Calculated properties

Formula  Symmetry  Theory  Remark  Energy of mixing from Au3Ag and Ni3Ag in the Pmm2 structure [meV/atom]  Poisson's ratio (Hill average)  Longitudinal speed of sound in a polycrystal [km/s]  Transverse speed of sound in a polycrystal [km/s]  Elastic Debye temperature [K]
Ni3Au3Ag2  Fmm2  DFT (r2SCAN)  doubtful  79.58  0.396  3.762  1.563  213.6